crystal & space group & method & result \\
\hline
Ga8 La1 Pd4 & I4/mmm, #139 & DFT (r2SCAN) & E_form -0.6 eV per atom \\
Cu4 Ga1 Sc1 Ti1 Zn1 & P4/mmm, #123 & DFT (r2SCAN) & avg. Im ε_inter for λ from 800 to 2500 nm 30 \\